Crystal & System & Method & N(E) within ~0.2 eV of EF [states/eV per atom] & Degree of spin polarisation around EF [%] & Largest atomic spin magnetic moment [μ_B] \\
\hline
karelianite (V2O3) & (10-11) slab, 4.0 Å slab & BEEF-vdW & 0.366 & 73.49 & 1.507 \\